First-principles data

NaCu2O2 (Pnma) was studied in DFT (r2SCAN), where its compression modulus equals 74 GPa.
YPtGe₂ (yttrium platinum germanide) (Cmcm, orthorhombic) was studied in DFT (r2SCAN), where its compression modulus equals 114 GPa.
MgSb (Pbca) was studied in r2SCAN+rVV10, where its compression modulus equals 42 GPa.
Within DFT (r2SCAN), L21 ScNi₂Sn is found to have a compression modulus of 142 GPa.
Within DFT (r2SCAN), the Sc-Fe-Ru compound ScFe₄Ru (F4̄3m, cubic) is found to have a compression modulus of 174 GPa.
Within r2SCAN+rVV10, CoNb₃Se₈ (cobalt niobium selenide) (Pmm2, orthorhombic) is found to have a compression modulus of 46 GPa.
Measurements on K4Si23 (Pm-3n) find a bulk modulus of 86 GPa (clathrate, 298 K, XRD). Within DFT (r2SCAN), type-I clathrate K₄Si₂₃ is found to have a compression modulus of 80 GPa.
Within r2SCAN+U, Mn₃Ta₂O₈ (manganese tantalum oxide) (I4₁/a, tetragonal) is found to have a compression modulus of 137 GPa.
Within DFT (r2SCAN), the Sr-Au-Zn-Al compound Sr₂Au₄ZnAl₃ (P4̄m2, tetragonal) is found to have a compression modulus of 80 GPa.
the V-Pd-Pt compound VPd₄Pt₄ (I4/mmm, tetragonal) was studied in DFT (r2SCAN), where its compression modulus equals 230 GPa.
Within DFT (r2SCAN), the Ti-V-Co compound Ti₅VCo₄ (P4/mmm, tetragonal) is found to have a compression modulus of 146 GPa.
Within DFT (r2SCAN), YScTeO₆ (P3̄1c, trigonal) is found to have a compression modulus of 150 GPa.